First-principles data

Zn replacing Hf near the interface of an amorphous HfO2 layer on amorphous InGaZn4O7, interface 1, 1.7 Å into amorphous HfO2, O coordination 7, Fermi energy at the top of the a-InGaZn4O7 valence band, referenced to hcp Zn and hcp Hf by HSE06 (remark: one site in one model; a hybrid's energy for a metal is a doubtful reference; not checked against measurements) -> formation energy (charge -2) 11.83 eV
oxygen interstitial (O_i) in the vicinity of the monolayer MoS2/a-Al2O3 interface, 5.5 Å into the amorphous Al2O3 from interface 1, bonded to 2 Al + 1 O at charge +1, bonded to 3 Al at charge -2, Fermi level at the VBM of monolayer MoS2, against O2 molecules by HSE06+D3(BJ) (remark: one site in one model; not checked against measurements) -> formation energy (charge +1) 0.23 eV, formation energy (charge 0) 0.35 eV
O vacancy near the amorphous La2O3/amorphous HfO2 interface, 3.5 Å into the amorphous La2O3 from interface 1, site bonded to 4 La, E_F at the VBM of amorphous La2O3, vs. O2 molecules by r²SCAN (remark: one site in one model; includes a wider rearrangement of the stack; not converged with the cell's size; not checked against measurements) -> formation energy (charge +1) 3.03 eV
AlH(CH3) adsorbate on an Al3Sc(111) slab with Al/Sc termination and 3.0 preadsorbed C5H5 per nm², A = 2.03 nm² by RPBE//rev-vdW-DF2 (remark: the same calculation in rev-vdW-DF2 missed its lab check on clean surfaces; the surface itself rearranges; may include a further rebuilding of the surface) -> formation energy (against Al(s) and CH4(g)) 0.44 eV
near-interface Ga vacancy, Al2O3 on As-terminated (001) In0.5Ga0.5As, 8.4 Å into the In0.5Ga0.5As from interface 2, the lower As-terminated (001) face of In0.5Ga0.5As against Al2O3, at a site bonded to 4 As, Fermi level at the VBM of In0.5Ga0.5As, against α-Ga by HSE06 (remark: one site in one model; the defect moves or rebonds away from this site; not converged with the cell's size; a hybrid's energy for a metal is a doubtful reference; not checked against measurements) -> formation energy (charge +1) 2.50 eV
interstitial H in the GeO2/Ge(111) interface region, 2.2 Å into the amorphous GeO2 from interface 1, bonded to 1 O at charge +1, bonded to 1 O at charge -1, Fermi level at the VBM of Ge, against H2 molecules by HISS (remark: one site in one model; not checked against measurements) -> formation energy (charge +1) -0.38 eV
Cl_O defect in a-Ga-Zn-O (Ga/Zn = 1/1), for E_F at the conduction band minimum and ½Cl2 and ½O2 reservoirs, at the oxygen site formerly bound to gallium at 1.85 and 1.89 Å and zinc at 1.97 Å by HSE06 (relaxed in HSE06) (remark: a learned potential made the glass; not checked against measurements; one site in one model) -> formation energy (charge +1) 2.41 eV
Cl_O defect in a-Ga-Zn-O (Ga/Zn = 5/1), for E_F at the conduction band minimum and ½Cl2 and ½O2 reservoirs, at the oxygen site formerly bound to gallium at 1.81 and 1.92 Å and zinc at 2.02 Å by HISS (remark: a learned potential made the glass; not checked against measurements; one site in one model; the ion has left its site, so it's more like an interstitial near a neutral vacancy; includes a lasting rearrangement of the glass) -> formation energy (charge -1) 3.06 eV